Relaxed structures from a DFT study of S on O's site next to interstitial F in HfO2 (P21/c)

They can include metastable forms and reference structures, such as a clean host or a free molecule. Learned potentials proposed many of the starting structures, and made any amorphous part.

A periodic cell (FHf48O95S, charge +1), relaxed in HSE06:
145
Lattice="-4.2463 10.3485 -5.2284 4.2463 10.3485 5.2284 11.134 -5.1742 -5.2284" pbc="T T T"
Hf 7.784 7.554 -9.001
O 6.357 6.447 -7.925
O 6.662 3.891 -7.722
O 6.678 9.14 -7.729
F 8.914 6.118 -7.46
O 8.539 1.668 -7.08
O 3.442 6.856 -7.064
Hf 5.082 2.792 -6.75
Hf -0.012 7.979 -6.748
Hf 5.127 7.99 -6.732
Hf 7.349 0.213 -6.311
Hf 7.305 5.281 -6.275
Hf 2.222 5.399 -6.312
Hf 2.209 10.56 -6.333
Hf 7.196 10.686 -6.332
O 8.917 9.503 -6.057
O 9.055 -0.898 -6.008
O 3.916 4.279 -6
O -1.227 9.438 -6.006
O 3.894 9.443 -6.015
O 8.999 4.146 -5.927
S 8.43 7.924 -5.67
O 10.889 -3.852 -5.351
O 5.779 1.332 -5.35
O 10.989 6.412 -5.389
O 0.655 11.68 -5.373
O 10.906 1.298 -5.347
O 0.642 6.504 -5.342
O 5.758 6.502 -5.335
O 5.712 11.743 -5.329
O 10.88 11.665 -5.342
O 6.237 3.849 -5.122
O 1.095 9.027 -5.107
O 6.154 9.12 -5.08
O -2.106 11.351 -4.601
O 8.085 5.985 -4.455
O 2.965 11.239 -4.465
O 8.088 11.296 -4.484
O 8.098 0.893 -4.439
O 2.965 6.082 -4.439
Hf -0.483 10.141 -4.166
Hf 9.794 -0.214 -4.142
Hf 9.828 4.915 -4.14
Hf 4.667 4.986 -4.132
Hf 4.633 10.135 -4.104
Hf 9.798 10.193 -4.092
Hf 9.805 15.305 -4.141
Hf 1.845 12.735 -3.762
Hf 6.902 2.37 -3.698
Hf 12.041 2.362 -3.709
Hf 1.758 7.549 -3.699
Hf 12.035 7.526 -3.719
Hf 6.922 7.615 -3.672
Hf 6.887 12.742 -3.695
Hf 12.035 12.725 -3.704
O 8.628 -1.706 -3.395
O 3.468 3.51 -3.391
O 8.589 3.497 -3.368
O -1.662 8.667 -3.396
O 3.45 8.661 -3.371
O 3.523 13.826 -3.411
O 8.596 13.845 -3.391
O -1.633 13.748 -3.297
O 8.517 8.879 -3.209
O 10.445 6.453 -2.765
O 0.307 11.606 -2.786
O 5.337 1.265 -2.743
O 10.419 1.299 -2.735
O 0.201 6.424 -2.735
O 5.336 6.446 -2.721
O 5.332 11.605 -2.721
O 10.448 11.608 -2.73
O 5.345 16.792 -2.723
O 5.805 -1.261 -2.499
O 0.666 3.912 -2.496
O 5.801 3.927 -2.506
O 10.933 3.929 -2.503
O 0.661 9.086 -2.496
O 5.782 9.078 -2.477
O 10.943 9.096 -2.515
O 0.752 14.283 -2.529
O 5.815 14.276 -2.488
O 2.553 1.669 -1.893
O 7.685 6.863 -1.857
O 7.643 1.708 -1.825
O 12.76 1.698 -1.828
O 2.524 6.85 -1.819
O 12.774 6.869 -1.845
O 2.543 12.049 -1.832
O 7.658 12.021 -1.844
O 2.53 17.214 -1.825
Hf -0.619 13.024 -1.611
Hf -0.906 2.796 -1.543
Hf 4.234 2.796 -1.541
Hf 9.325 2.851 -1.521
Hf 4.243 7.944 -1.518
Hf -0.892 7.955 -1.526
Hf 9.37 8.005 -1.505
Hf 4.246 13.151 -1.519
Hf 1.337 0.226 -1.125
Hf 1.338 5.375 -1.092
Hf 6.462 5.403 -1.096
Hf 11.59 5.395 -1.087
Hf 1.413 10.507 -1.101
Hf 6.468 10.55 -1.079
Hf 1.348 15.755 -1.085
O 8.156 4.307 -0.771
O 13.295 4.285 -0.777
O 3.075 9.428 -0.766
O 3.034 14.627 -0.787
O 3.013 4.231 -0.739
O 8.142 9.418 -0.703
O 4.875 6.477 -0.101
O 10.037 6.513 -0.111
O 4.9 11.667 -0.115
O 0.243 3.814 0.12
O 5.368 3.849 0.102
O 10.494 3.877 0.116
O 0.257 8.981 0.108
O 5.376 9 0.127
O 10.502 9.027 0.118
O 0.179 14.17 0.071
O 5.359 14.198 0.114
O 0.236 19.369 0.121
O 2.079 6.023 0.809
O 7.223 6.086 0.778
O 12.369 6.081 0.782
O 2.118 11.222 0.793
O 7.231 11.263 0.767
O 2.079 16.411 0.781
Hf 3.79 4.94 1.095
Hf 8.934 4.987 1.094
Hf 3.814 10.121 1.102
Hf 8.914 10.129 1.101
Hf 3.794 15.304 1.085
Hf 6.022 7.543 1.535
Hf 11.167 7.55 1.532
Hf 6.031 12.724 1.513
O 2.603 8.636 1.829
O 2.59 13.824 1.818
O 7.711 8.668 1.863
O 4.441 6.42 2.508
O 4.454 11.607 2.495
O 4.912 9.077 2.731
Hf 3.343 7.973 3.705

A periodic cell (FHf48O95S, charge -1), relaxed in HSE06:
145
Lattice="-4.2463 10.3485 -5.2284 4.2463 10.3485 5.2284 11.134 -5.1742 -5.2284" pbc="T T T"
Hf 7.792 7.493 -8.975
O 6.224 6.445 -7.946
O 6.705 3.953 -7.713
O 6.718 9.036 -7.708
O 8.721 6.554 -7.378
O 8.517 1.725 -7.019
O 3.379 6.899 -7.039
Hf 5.117 2.803 -6.751
Hf -0.024 7.961 -6.769
Hf 5.106 7.977 -6.743
Hf 7.341 0.202 -6.311
Hf 2.219 5.39 -6.306
Hf 7.373 5.421 -6.293
Hf 7.354 10.54 -6.309
Hf 2.19 10.571 -6.33
O 9.117 9.537 -6.063
O 9.064 -0.88 -6.033
O 3.919 4.307 -6.034
O -1.207 9.438 -6.045
O 3.898 9.487 -6.041
O 9.084 4.321 -5.942
O 10.896 -3.86 -5.355
O 5.7 6.498 -5.362
F 8.063 7.353 -5.366
O 0.628 11.684 -5.362
O 5.787 1.311 -5.344
O 10.887 1.306 -5.333
O 0.63 6.512 -5.341
O 10.883 6.451 -5.332
O 5.773 11.691 -5.337
O 10.903 11.684 -5.336
O 6.195 3.761 -5.17
O 1.102 9.028 -5.112
O 6.167 9.087 -5.109
O -2.111 11.28 -4.6
O 8.048 0.786 -4.399
O 2.946 6.052 -4.419
O 2.928 11.246 -4.444
O 8.083 11.214 -4.418
Hf -0.467 10.148 -4.155
Hf 9.809 -0.243 -4.135
Hf 10.002 4.859 -4.085
Hf 4.708 4.982 -4.144
Hf 9.817 10.141 -4.137
Hf 4.623 10.173 -4.141
Hf 9.816 15.308 -4.131
Hf 12.058 2.314 -3.689
Hf 6.956 2.373 -3.717
Hf 1.767 7.554 -3.698
Hf 12.028 7.551 -3.69
Hf 6.85 7.717 -3.653
Hf 1.76 12.741 -3.709
Hf 6.907 12.728 -3.704
Hf 12.03 12.732 -3.693
S 7.705 5.458 -3.607
O 8.888 3.135 -3.512
O 8.629 -1.736 -3.415
O 3.463 3.49 -3.43
O -1.656 8.67 -3.386
O 3.463 8.659 -3.407
O -1.667 13.816 -3.397
O 3.494 13.807 -3.419
O 8.639 13.807 -3.421
O 8.606 8.7 -3.331
O 10.514 1.175 -2.696
O 5.353 1.255 -2.745
O 0.182 6.437 -2.725
O 10.486 6.419 -2.708
O 5.236 6.493 -2.708
O 0.242 11.602 -2.746
O 5.321 11.635 -2.736
O 10.461 11.616 -2.731
O 5.322 16.771 -2.732
O 5.795 -1.262 -2.5
O 0.676 3.924 -2.511
O 5.73 3.878 -2.485
O 11.015 3.902 -2.479
O 0.664 9.097 -2.498
O 10.942 9.095 -2.492
O 5.757 9.156 -2.499
O 0.643 14.232 -2.48
O 5.809 14.276 -2.508
O 2.523 1.687 -1.884
O 7.63 1.743 -1.795
O 12.786 1.714 -1.797
O 2.487 6.903 -1.796
O 12.785 6.89 -1.802
O 2.532 12.063 -1.818
O 7.623 12.093 -1.808
O 2.51 17.211 -1.831
O 7.478 7.179 -1.552
Hf -0.886 2.802 -1.534
Hf 4.215 2.806 -1.54
Hf 9.381 2.761 -1.53
Hf -0.898 7.983 -1.51
Hf 4.229 7.961 -1.513
Hf 9.327 8.001 -1.479
Hf -0.979 13.089 -1.539
Hf 4.237 13.161 -1.536
Hf 6.505 5.415 -1.157
Hf 1.34 0.21 -1.138
Hf 1.325 5.384 -1.09
Hf 11.606 5.398 -1.062
Hf 1.353 10.57 -1.11
Hf 6.463 10.587 -1.079
Hf 1.312 15.719 -1.09
O 3.025 4.274 -0.787
O 8.218 4.302 -0.84
O 13.327 4.306 -0.795
O 3.057 9.492 -0.803
O 8.23 9.589 -0.806
O 3.034 14.646 -0.799
O 4.874 6.493 -0.106
O 10.015 6.5 -0.104
O 4.887 11.69 -0.12
O 0.236 3.831 0.098
O 5.364 3.848 0.113
O 10.516 3.847 0.115
O 0.328 8.952 0.095
O 5.367 9.018 0.11
O 10.485 8.999 0.12
O 0.231 14.164 0.132
O 5.349 14.205 0.1
O 0.252 19.366 0.118
O 2.085 6.025 0.798
O 7.186 5.985 0.809
O 12.339 6.049 0.814
O 2.064 11.216 0.805
O 7.197 11.229 0.802
O 2.071 16.407 0.802
Hf 3.807 4.938 1.09
Hf 8.922 4.953 1.078
Hf 3.791 10.124 1.08
Hf 8.925 10.152 1.09
Hf 3.786 15.317 1.081
Hf 6.03 7.516 1.497
Hf 11.141 7.543 1.538
Hf 6.021 12.736 1.509
O 2.624 8.615 1.809
O 7.744 8.615 1.781
O 2.61 13.814 1.814
O 4.449 6.409 2.502
O 4.437 11.603 2.485
O 4.929 9.072 2.709
Hf 3.365 7.974 3.703

A periodic cell (FHf48O95S, charge +1), relaxed in DD-r2SCAN (22% exact exchange):
145
Lattice="-4.2408 10.328 -5.2028 4.2408 10.328 5.2028 11.0645 -5.164 -5.2028" pbc="T T T"
Hf 7.719 7.542 -8.952
O 6.3 6.431 -7.881
O 6.612 3.883 -7.688
O 6.624 9.129 -7.698
F 8.857 6.094 -7.419
O 8.463 1.678 -7.032
O 3.389 6.861 -7.012
Hf 5.037 2.781 -6.715
Hf -0.032 7.959 -6.715
Hf 5.081 7.971 -6.701
Hf 7.292 0.208 -6.281
Hf 2.188 5.385 -6.281
Hf 2.175 10.533 -6.302
Hf 7.133 10.665 -6.3
Hf 7.251 5.262 -6.245
O 9.005 -0.878 -5.995
O 3.891 4.289 -5.99
O -1.228 9.436 -5.994
O 3.87 9.445 -6.005
O 8.859 9.496 -6.04
O 8.941 4.141 -5.902
S 8.363 7.927 -5.685
O 10.909 6.397 -5.36
O 10.81 -3.843 -5.319
O 5.726 1.328 -5.32
O 10.828 1.297 -5.315
O 0.614 6.492 -5.311
O 5.711 6.49 -5.307
O 10.801 11.643 -5.314
O 0.627 11.658 -5.344
O 5.656 11.72 -5.295
O 6.194 3.835 -5.1
O 1.078 9.006 -5.086
O 6.109 9.099 -5.057
O -2.121 11.317 -4.571
O 8.03 0.872 -4.399
O 2.921 6.049 -4.401
O 8.02 5.958 -4.417
O 2.918 11.19 -4.422
O 8.021 11.257 -4.448
Hf 9.734 -0.211 -4.121
Hf 9.766 4.909 -4.118
Hf 4.632 4.977 -4.112
Hf -0.495 10.124 -4.146
Hf 4.599 10.116 -4.082
Hf 9.738 10.175 -4.071
Hf 9.746 15.278 -4.12
Hf 6.853 2.367 -3.679
Hf 11.966 2.359 -3.692
Hf 1.734 7.536 -3.681
Hf 11.962 7.512 -3.701
Hf 6.878 7.595 -3.661
Hf 1.825 12.711 -3.748
Hf 6.839 12.72 -3.676
Hf 11.961 12.701 -3.686
O 8.589 -1.726 -3.398
O 3.454 3.482 -3.395
O 8.546 3.472 -3.362
O -1.658 8.637 -3.391
O 3.435 8.621 -3.373
O 3.512 13.774 -3.414
O 8.556 13.797 -3.391
O -1.624 13.709 -3.293
O 8.477 8.839 -3.21
O 0.299 11.574 -2.773
O 5.295 1.259 -2.726
O 10.348 1.297 -2.716
O 0.183 6.408 -2.717
O 5.295 6.431 -2.707
O 10.376 6.439 -2.747
O 5.288 11.579 -2.701
O 10.38 11.583 -2.712
O 5.302 16.756 -2.705
O 5.774 -1.259 -2.491
O 0.66 3.905 -2.489
O 5.768 3.921 -2.499
O 10.877 3.922 -2.495
O 0.653 9.066 -2.488
O 5.751 9.061 -2.47
O 10.888 9.08 -2.507
O 5.783 14.249 -2.48
O 0.747 14.255 -2.525
O 2.519 1.683 -1.871
O 7.58 1.725 -1.794
O 12.677 1.71 -1.804
O 2.49 6.855 -1.792
O 7.627 6.864 -1.832
O 12.689 6.874 -1.819
O 2.505 12.049 -1.802
O 7.6 12.013 -1.818
O 2.495 17.199 -1.798
Hf -0.613 12.991 -1.607
Hf -0.906 2.786 -1.534
Hf 4.209 2.785 -1.534
Hf 9.272 2.843 -1.512
Hf -0.893 7.933 -1.517
Hf 4.218 7.924 -1.512
Hf 9.32 7.984 -1.498
Hf 4.22 13.12 -1.51
Hf 1.322 0.223 -1.121
Hf 1.324 5.36 -1.087
Hf 6.424 5.387 -1.092
Hf 11.527 5.38 -1.082
Hf 1.398 10.481 -1.097
Hf 6.427 10.523 -1.074
Hf 1.334 15.719 -1.081
O 3.006 4.239 -0.752
O 8.126 4.319 -0.782
O 13.24 4.293 -0.791
O 3.073 9.433 -0.784
O 3.03 14.618 -0.802
O 8.112 9.418 -0.717
O 4.843 6.465 -0.098
O 9.979 6.499 -0.106
O 4.866 11.646 -0.109
O 0.248 3.803 0.115
O 5.347 3.838 0.095
O 10.448 3.865 0.111
O 0.261 8.962 0.102
O 5.355 8.979 0.122
O 10.456 9.005 0.113
O 0.18 14.139 0.066
O 5.337 14.168 0.108
O 0.24 19.328 0.116
O 2.055 5.992 0.821
O 12.295 6.047 0.796
O 7.173 6.052 0.793
O 2.092 11.177 0.807
O 7.18 11.219 0.781
O 2.054 16.359 0.793
Hf 3.774 4.933 1.089
Hf 8.893 4.98 1.09
Hf 3.797 10.104 1.096
Hf 8.873 10.111 1.095
Hf 3.777 15.276 1.08
Hf 5.993 7.529 1.527
Hf 11.112 7.537 1.524
Hf 6.001 12.7 1.504
O 2.607 8.597 1.8
O 7.691 8.629 1.835
O 2.594 13.776 1.791
O 4.418 6.404 2.5
O 4.429 11.581 2.487
O 4.9 9.06 2.713
Hf 3.337 7.953 3.686

A periodic cell (FHf48O95S, charge -1), relaxed in DD-r2SCAN (22% exact exchange):
145
Lattice="-4.2408 10.328 -5.2028 4.2408 10.328 5.2028 11.0645 -5.164 -5.2028" pbc="T T T"
Hf 7.726 7.482 -8.931
O 6.166 6.433 -7.897
O 6.657 3.95 -7.675
O 6.673 9.021 -7.669
O 8.662 6.531 -7.347
O 8.443 1.74 -6.964
O 3.33 6.909 -6.981
Hf 5.076 2.798 -6.711
Hf -0.042 7.944 -6.731
Hf 5.064 7.963 -6.705
Hf 7.286 0.201 -6.275
Hf 2.189 5.381 -6.271
Hf 7.322 5.411 -6.26
Hf 7.299 10.518 -6.271
Hf 2.16 10.551 -6.295
O 9.016 -0.855 -6.014
O 3.9 4.324 -6.02
O -1.204 9.441 -6.031
O 3.877 9.493 -6.025
O 9.065 9.534 -6.04
O 9.032 4.32 -5.914
F 8.009 7.357 -5.357
O 10.82 -3.849 -5.32
O 5.739 1.316 -5.306
O 10.813 1.307 -5.297
O 10.807 6.442 -5.298
O 0.607 6.505 -5.305
O 5.659 6.496 -5.323
O 0.605 11.668 -5.327
O 5.723 11.673 -5.299
O 10.828 11.665 -5.299
O 6.159 3.76 -5.142
O 1.087 9.013 -5.087
O 6.126 9.073 -5.083
O -2.122 11.249 -4.573
O 7.985 0.771 -4.355
O 2.906 6.025 -4.377
O 2.886 11.207 -4.4
O 8.018 11.175 -4.373
Hf 9.75 -0.236 -4.109
Hf 9.949 4.854 -4.062
Hf 4.672 4.978 -4.118
Hf -0.477 10.137 -4.13
Hf 9.758 10.124 -4.108
Hf 4.59 10.161 -4.114
Hf 9.759 15.283 -4.105
Hf 11.988 2.314 -3.666
Hf 6.911 2.375 -3.693
Hf 1.747 7.546 -3.675
Hf 11.957 7.543 -3.666
Hf 1.74 12.723 -3.685
Hf 6.863 12.709 -3.68
Hf 11.959 12.713 -3.67
S 7.669 5.463 -3.585
Hf 6.804 7.709 -3.636
O 8.84 3.125 -3.499
O 8.592 -1.75 -3.411
O 3.451 3.465 -3.43
O -1.648 8.643 -3.378
O 3.451 8.626 -3.403
O -1.66 13.776 -3.388
O 3.481 13.762 -3.412
O 8.603 13.761 -3.417
O 8.564 8.666 -3.32
O 10.448 1.174 -2.671
O 5.312 1.254 -2.722
O 0.168 6.425 -2.703
O 10.426 6.408 -2.683
O 5.2 6.479 -2.687
O 0.23 11.581 -2.724
O 5.284 11.612 -2.712
O 10.397 11.593 -2.706
O 5.285 16.739 -2.708
O 5.766 -1.255 -2.488
O 0.673 3.921 -2.5
O 5.701 3.873 -2.473
O 10.96 3.897 -2.465
O 0.659 9.083 -2.486
O 5.727 9.142 -2.486
O 10.887 9.081 -2.478
O 0.636 14.207 -2.466
O 5.781 14.252 -2.495
O 2.491 1.707 -1.859
O 12.706 1.731 -1.766
O 7.576 1.761 -1.766
O 2.458 6.911 -1.766
O 12.705 6.899 -1.77
O 2.502 12.062 -1.786
O 7.568 12.093 -1.774
O 2.48 17.198 -1.801
Hf -0.884 2.797 -1.521
Hf 4.193 2.799 -1.529
Hf 9.332 2.756 -1.516
O 7.424 7.177 -1.519
Hf 4.205 7.946 -1.5
Hf -0.896 7.966 -1.496
Hf 9.276 7.981 -1.465
Hf -0.987 13.058 -1.524
Hf 4.214 13.135 -1.522
Hf 1.329 0.209 -1.132
Hf 1.315 5.373 -1.081
Hf 6.467 5.402 -1.142
Hf 11.547 5.387 -1.051
Hf 1.343 10.55 -1.103
Hf 6.429 10.564 -1.069
Hf 1.299 15.686 -1.08
O 3.021 4.285 -0.794
O 8.185 4.309 -0.838
O 13.274 4.318 -0.803
O 3.054 9.496 -0.812
O 8.203 9.59 -0.815
O 3.03 14.639 -0.806
O 4.844 6.484 -0.096
O 9.961 6.49 -0.093
O 4.857 11.671 -0.11
O 0.241 3.825 0.097
O 5.345 3.844 0.113
O 10.472 3.839 0.115
O 0.336 8.934 0.094
O 5.346 9.001 0.109
O 10.441 8.982 0.12
O 0.234 14.136 0.133
O 5.33 14.179 0.099
O 0.259 19.329 0.116
O 2.064 5.997 0.815
O 7.14 5.956 0.828
O 12.269 6.019 0.834
O 2.041 11.175 0.823
O 7.15 11.186 0.82
O 2.051 16.36 0.819
Hf 3.792 4.933 1.092
Hf 8.884 4.947 1.08
Hf 3.777 10.11 1.079
Hf 8.886 10.137 1.09
Hf 3.773 15.293 1.081
Hf 6.005 7.507 1.492
Hf 11.091 7.534 1.535
Hf 5.995 12.716 1.504
O 2.629 8.581 1.788
O 7.727 8.58 1.758
O 2.617 13.77 1.793
O 4.428 6.397 2.499
O 4.415 11.58 2.481
O 4.919 9.057 2.693
Hf 3.362 7.957 3.689
